wurtzite AlN (P63mc), Ti–Hf defect pair (Ti_Al–Hf_Al), charge -1, spin 3/2, about C1 symmetry, nucleus: Al with 4 N at 1.82 to 1.91 Å, 3.18 Å from the atom with the most spin by HSE06 (remark: the ground state is unsure; the isotropic part lacks core polarization) → smallest-magnitude principal component of A(²⁷Al) 11.3 MHz, intermediate-magnitude principal component of A(²⁷Al) 11.7 MHz, aluminum-27 A-tensor principal value with the largest magnitude 13.7 MHz
alpha-Al2O3, Sc dopant on an Al site, charge -1, spin 1/2, about C1 symmetry, nucleus: Al with 6 O at 1.84 to 2.00 Å, 2.85 Å from the atom with the most spin by HSE06 (remark: the isotropic part lacks core polarization) → smallest-magnitude principal component of A(²⁷Al) 6.27 MHz, intermediate-magnitude principal component of A(²⁷Al) 6.45 MHz, aluminum-27 A-tensor principal value with the largest magnitude 8.14 MHz